Simulation summary

r2SCAN+rVV10 gives the band of the wag of CH2 bonded to C and Ru (the higher in wavenumber of 2 such; one mode per cell) at the reacting site after the step Ru(dmbd)(CO)3 → Ru(dmbd)(CO)2* + CO (dmbd = 2,3-dimethylbutadiene) on (0001) surface of β-Si3N4 bearing 6.0 NH2 and 6.0 NH per square nanometer (simulation cell of 1.5 nm²) (remark: not checked against measurements; the product may have lower forms) an infrared intensity (per cell, field normal to the surface) of 0.0 km/mol.

rev-vdW-DF2 gives the band of the antisymmetric deformation of CH3 bonded to O (4 modes per cell) at the reacting site after the step O-H* + O-Hf(OMe)3* → (O)2Hf(OMe)2* + MeOH (earlier: Hf(OMe)4 monomer binds at O-H and loses OMe as MeOH) on a-SiO2 surface at a coverage of 4.1 OH/nm² (simulation cell of 1.5 nm²) (remark: not checked against measurements; one small patch, and a learned potential made the glass; the product may have lower forms) an infrared intensity (per cell, field normal to the surface) of 9.6 km/mol.

DFT-PBEsol gives the band of the antisymmetric Mo-O stretch of O bonded to Mo and Si (mixed with the Si-O stretch of O bonded to Mo and Si; one mode per cell) at the reacting site after the step O-H* + O-MoO2Cl* → (O)2MoO2* + HCl (earlier: MoO2Cl2 binds at O-H and loses Cl as HCl) on 2×1-reconstructed (100) face of silicon with each row consisting of identically oriented OH–Si–Si–H dimers (simulation cell of 1.2 nm²) (remark: not checked against measurements; the product may have lower forms) an infrared intensity (per cell, field normal to the surface) of 0.0 km/mol.

r2SCAN+rVV10 predicts that the band of the Hf-N stretch of NH2 bonded to two Hf (one mode per cell) at the reacting site after the step N-H* + MoO2Cl2 → N-MoO2Cl* + HCl on aminated monoclinic HfO2(001), with 3.8 bridging NH2 and 3.8 bridging OH per nm² (1.1 nm² cell) (remark: not checked against measurements; the product may have lower forms; less sure, as it couples to atoms that were held) has an infrared intensity (per cell, field normal to the surface) of 0.7 km/mol.

DFT-PBEsol gives the band of the Ga-O stretch of O bonded to Ga and Si (mixed with the Si-O stretch of O bonded to Ga and Si; one mode per cell) at the reacting site after the step O-H* + SiH3(NiPr2) → O-SiH3* + HNiPr2 on a-InGaZnO4 surface at a coverage of 6.9 OH/nm² (simulation cell of 1.2 nm²) (remark: not checked against measurements; one small patch, and a learned potential made the glass; the product may have lower forms) an infrared intensity (per cell, field normal to the surface) of 3.0 km/mol.